Compound  Symmetry  Case  Functional  Remark  Result
InBi  P4/nmm  +0.8% biaxial strain in the (001) plane  r2SCAN-L  -  mean magnitude of the group velocity on the Fermi surface 6.087 10⁵ m/s; strain-induced change in total energy 1.345 meV/atom; average in-plane stress (tensile positive) 0.296 GPa
cubic In₃Sn  Pm3̄m  -  rSCAN  -  mean magnitude of the group velocity on the Fermi surface 10.08 10⁵ m/s
cubic Ir₃Rh  Pm3̄m  -  LDA+SOC  doubtful  mean magnitude of the group velocity on the Fermi surface 5.321 10⁵ m/s
rhombohedral lanthanum dibromide  R3m  -  r2SCAN+D4  -  mean magnitude of the group velocity on the Fermi surface 1.070 10⁵ m/s
Sc2AuIn  P4/mmm  -  LDA  doubtful  mean magnitude of the group velocity on the Fermi surface 3.204 10⁵ m/s
Nb2Ag  I4/mmm  -  PBEsol  doubtful  mean magnitude of the group velocity on the Fermi surface 5.144 10⁵ m/s
CsCl-type MnPd  -  +2.4% equibiaxial strain in (001), other strain components zero  r2SCAN  not the ground state; doubtful  mean magnitude of the group velocity on the Fermi surface 5.691 10⁵ m/s; strain-induced change in total energy 9.787 meV/atom
tetragonal CaLaYAg  P4mm  -  HSE06  doubtful  mean magnitude of the group velocity on the Fermi surface 2.497 10⁵ m/s